DFT results

compound	space group	theory	E_mix (ref. GaN and GaP, both F-43m) [meV atom⁻¹]
Ga2PN	No. 115	PET-OMat-S (machine-learned potential)	221.8
Ga4P3N	P-43m	GGA-PBE	150.0
Ga4PN3	No. 215	r²SCAN	223.0